{"formula": "C1 W1", "sg": "P-6m2, #187", "case": "suspended (0001)-oriented film, 0.71 nm in thickness,, 5 atomic layers, both faces W-terminated, with 6.8 Cl atoms/nm² adsorbed in an ordered layer on the top face", "xc": "r2SCAN meta-GGA", "Cl height above the topmost atom of the film [Å]": 1.79, "d_min(Cl_ads–W) [Å]": 2.48}